- Co2Ag2Cu (C2/m, no. 12): HSE12s calculated band-gap energy 0.0 eV
- GaAl2B2P2N3 (Cm, no. 8): DFT-PBEsol volume 11 Å³ per atom
- (101)-oriented rutile vanadium dioxide surface (P42/mnm, no. 136), 7.2 Å film: DFT-PBEsol DOS within ~0.2 eV of E_F 0.322 states/eV per atom, near-E_F spin polarization 75.23 %, highest spin moment of any atom 1.313 μ_B
- (010)-oriented ScHf2NiCu2Al3 surface (Amm2, no. 38), 16.7 Å film: DFT-PBEsol WF 3.7 eV